crystal & space group & system & functional & remark & result & experiment \\
\hline
SrLaCuSi3 & Cmmm & - & r2SCAN & - & magnetization M 0.00 μB/atom & - \\
MgHgTe2(01-15) & R3m & - & r2SCAN & may be polar & surface formation energy 0.33 J/m² & - \\
Sr3Sc4O9 & R3 & - & r²SCANh, of the electrons alone, at long wavelengths & - & birefringence 0.041; real part of the refractive index 1.955 & - \\
Zn3WN4(230) & Pmn21 & - & r2SCAN & - & surface formation energy 1.07 J/m² & - \\
PbCr2SeO8 & Cmmm & temperature: 300, mass of: Se, mass: 127.6 & Boltzmann equation in r²SCAN+U, with Se's mass set to 127.6 & without scattering by spins & orientation-averaged phonon thermal conductivity at 300 K from the Boltzmann transport equation using r²SCAN+U and a modified mass for one element 15.59 W/m-K; lattice thermal conductivity along the most conductive direction at 300 K from the Boltzmann transport equation (r2SCAN+U, atomic mass of one element changed) 18.62 W/m-K; minimum over directions of the lattice thermal conductivity κ_l at 300 K from r2SCAN+U Boltzmann transport with mass substitution on one element 12.45 W/m-K; r²SCAN+U Boltzmann-transport phonon thermal conductivity anisotropy factor (maximum/minimum) at 300 K with one element's atomic mass altered 1.50; isotopically pure κ_lat at 300 K (orientational average, phonon BTE, r²SCAN+U, mass substitution on one element) 15.77 W/m-K; a-axis phonon thermal conductivity κ_ph at T = 300 K (Boltzmann transport, r2SCAN with Hubbard U, one element's mass artificially changed) 15.69 W/m-K & - \\
Sc2PdIn8(100) & P4/mmm & - & r2SCAN & - & surface formation energy 0.76 J/m² & - \\
InAl7Sb8 & F-43m & - & r²SCAN+rVV10 & - & bulk elastic modulus 56 GPa & - \\
Cd4Te3S(11-20) & R3m & - & r2SCAN & - & VBM depth below vacuum 5.63 eV & - \\
K2C2O4(101) & Pbam & - & r²SCAN+rVV10 & - & surface formation energy 0.37 J/m² & - \\
YPd2Ge & Pnma & - & r2SCAN & - & density 8.53 g/cm3; energy relative to competing phases -16 meV per atom; energy of cohesion 4.99 eV/atom; DOS at the Fermi level 0.34 per eV per atom & - \\
Hf9W4As & P63/mmc & - & r2SCAN & - & magnetization M 0.00 μB/atom & - \\
Fe2Ge & P-62m & (11-21) surface & r2SCAN & - & surface formation energy 1.20 J/m² & - \\
zinc-blende ZnS & - & - & r²SCAN+rVV10 & - & density 4.18 g/cm3; energy relative to competing phases -571 meV per atom; energy of cohesion 3.35 eV/atom & density 4.1 g/cm³ (zinc blende, average for mineral), cohesive energy 3.11 eV per atom (zincblende) \\
Cd3MnTe4 & Pmm2 & - & Boltzmann equation in r²SCAN & - & fraction of the phonon thermal conductivity carried by interband tunneling at 300 K (r2SCAN BTE) 1.49 %; average frequency-normalised phonon broadening at 300 K at the r2SCAN level 2.0 % & - \\
La2Rh3Ga5 & Ibam & - & r2SCAN & - & bulk elastic modulus 116 GPa & - \\
Os2AuBe3 & P4/mmm & - & r2SCAN & - & density 14.54 g/cm3; energy relative to competing phases 158 meV per atom; energy of cohesion 5.29 eV/atom; DOS at the Fermi level 0.48 per eV per atom & - \\
BaCrO4 & Pnma & gap: HSE06, wavelength: 589, thickness: 500 & an independent-particle absorption spectrum (r²SCAN, shifted to HSE06's gap) & - & calculated optical absorption edge minus bandgap 0.02 eV; real refractive index (589 nm) 2.09; 589 nm birefringence 0.044 & refractive index 1.96 (hashemite, at 589 nm, orthorhombic) \\
Sc7Ni2Te2 & Imm2 & (010) surface & r2SCAN & - & work function φ 3.75 eV & - \\
CsY3Cu2Te6 & C2/m & - & HSE06 & - & calculated energy gap 1.07 eV & - \\
FeSb3 & Im-3 & - & Meep, on r²SCAN & - & wire-grid polarizer extinction ratio at 248 nm 26.4 dB; optical transmission through the wire-grid polarizer (WGP) at 248 nm 54 % & - \\
Y8C3N & R-3m & - & r²SCAN+rVV10 & - & site magnetic moment (max.) 0.04 μ_B; μ_0M 0.06 T; modulus of the electron spin polarization P(E_F) 4 % & - \\
Ti5NbC3 & C2/m & - & r2SCAN & - & mean imaginary relative permittivity ε″ due to interband transitions in the 800–2500 nm range 22.4; volume-normalized absorption cross-section of a small spherical particle in water, averaged over λ = 700–1350 nm 6.6 μm² per μm³; volume-normalized absorption cross-section of a small spherical particle in water, averaged over λ = 400–700 nm 13.4 μm² per μm³ & - \\
NaAsTe2 & C2 & - & r²SCAN+rVV10 & - & bulk elastic modulus 21 GPa & - \\
Zr2Al3 & Fdd2 & spin-orbit: if heavy & phonons alone in r²SCAN, at 300 K & - & ρ_ph(300 K) from r2SCAN with any SOC correction 35.62 uOhm cm; electron mean free path λ at 300 K (r2SCAN, with any SOC correction) 6.0 nm & - \\